With r2SCAN, we obtain for orthorhombic Au$_4$InZn (Imma) an absorption of a small sphere in water (400 to 700 nm) of 20 μm²/μm³ and an absorption of a small sphere in water (700 to 1350 nm) of 2.0 μm²/μm³.

With r²SCAN+rVV10, we obtain for cubic Br$_6$LiPRb$_2$ (Fm$\bar{3}$m) an energy above hull of 46 meV/atom, a cohesive energy of 2.83 eV/atom and a density of 3.95 g/cm³.

With r2SCAN, we obtain for tetragonal HfNbRhTi (P4mm) an interband ε2 (0.5 eV) of 88, an interband ε2 (0.75 eV) of 63, an interband ε2 (1 eV) of 59, an interband ε2 (1.25 eV) of 41, an interband ε2 (1.5 eV) of 27 and an interband ε2 (2 eV) of 19.

With r²SCAN+U, we obtain for tetragonal FeO$_6$TaZr (P4$_2$nm) a bulk over shear modulus of 2.16, a longitudinal sound speed of 7.24 km/s, a transverse sound speed of 3.88 km/s, a mean sound speed of 4.33 km/s, a Debye temperature of 568 K and a minimum lattice thermal conductivity of 1.6 W/(m K).

With r²SCAN+U, we obtain for tetragonal K$_2$NiO$_2$ (I4/mmm) a mean Bader basin volume (K) of 20.3 Å³, a mean Bader basin volume (Ni) of 21.2 Å³ and a mean Bader basin volume (O) of 18.3 Å³.

With r2SCAN, we obtain for orthorhombic MoRuV$_6$ (Amm2) a volume of 13.5 Å³ per atom.

Calculations on monoclinic S$_2$Se$_2$V$_5$ (C2/m) with r2SCAN yield a nearest neighbours (V–S) of 2.41 Å and a nearest neighbours (V–Se) of 2.56 Å.

With r²SCAN+rVV10 shifted to the HSE06 gap, we obtain for monoclinic GaPSe$_4$ (C2/c) a refractive index at 589 nm (perpendicular to the ab plane) of 2.49, a refractive index at 589 nm (along a) of 2.51 and a refractive index at 589 nm (along b) of 2.82.

With r2SCAN, we obtain for hexagonal Mg$_3$Pt (P6$_3$cm) a colour CIELAB (L*) of 84, a colour CIELAB (a*) of -1, a colour CIELAB (b*) of 0.00 and a colour CIELAB (C*) of 1.

With r2SCAN, we obtain for orthorhombic Lu$_7$Pd$_2$Te$_2$ (Imm2) a mean Bader charge (Lu) of 1.24 e, a mean Bader charge (Pd) of -2.71 e and a mean Bader charge (Te) of -1.64 e.

Calculations on triclinic C$_{36}$H$_{30}$Ge$_2$O$_2$ (P$\bar{1}$) with r²SCAN+rVV10 shifted to the HSE06 gap yield a refractive index at long wavelengths of 1.73, an electronic permittivity of 3.00, a refractive index at 589 nm of 1.77, a birefringence at long wavelengths of 0.106, a birefringence at 589 nm of 0.116 and a Abbe number of 29.

Calculations on tetragonal FePPt (P4/nmm) with r2SCAN yield a computed band gap of 0.00 eV.